Simulation summary

BaBiAlSe4 (space group P2_1/m, #11) was studied in r2SCAN+rVV10 shifted to the HSE06 gap, where its refractive index nb at 589 nm equals 3.18, its index of refraction for 589 nm light polarized perpendicular to the bc-plane equals 3.19 and its refractive index along the c axis at 589 nm equals 3.24.
Within r²SCAN, Fr2AgCuF6 (space group I4/mmm) is found to have a total magnetic moment per atom of 0.00 μ_B/atom.
Cs3CoI5 (space group Pnma) was studied in r2SCAN+U+rVV10, where its largest sphere-integrated spin magnetic moment equals 2.58 Bohr magnetons and its energy of the lowest competing magnetic order relative to the lowest altermagnetic order equals -1.3 meV per magnetic atom.
Sr5Pd2Au (space group I4/mcm) was studied in r²SCAN, where its Pd-site Vzz equals -7.31 ×10²¹ V/m², its EFG asymmetry parameter η at the Pd site equals 0.23, its Pd quadrupolar coupling constant CQ (absolute value) equals 117 MHz and its highest pure quadrupole resonance frequency of palladium equals 34.6 MHz.
Within r²SCAN, Sc2Pd5Ga (space group Pbam, #55) is found to have a compression modulus of 150 GPa.
Within HSE06, NaCrNpO6 (space group C2/c) is found to have a computed energy gap of 2.22 eV.
BaAu6Si2 (space group P4/mmm) was studied in r²SCAN, where its ΔHf equals -0.29 eV per atom.
La4MgAgZn2 (space group R-3m, #166) was studied in r²SCAN, where its Zn 3d orbital occupancy per atom equals 9.9 and its EF-referenced center of mass of the occupied Zn 3d partial DOS equals -7.07 eV.
Within r²SCAN, Hf3FeRu4 (space group P4/mmm, #123) is found to have an absorption cross section per unit volume of a small sphere in water from 400 to 700 nm of 9.7 μm²/μm³ and an absorption cross section per unit volume of a small sphere in water from 700 to 1350 nm of 4.1 μm²/μm³.
Within r²SCAN, Mg2Ir3Al9 (space group Cmcm, #63) is found to have an ε2^inter(3 eV) of 14 and an ε2^inter(5 eV) of 10.
Ca5Au2Sb (space group I4/mcm, #140) was studied in r²SCAN, where its ΔHf equals -0.84 eV per atom.
Within r2SCAN+rVV10, HgSnBi2 (space group P4/mmm, #123) is found to have a ΔHf of 0.18 eV per atom.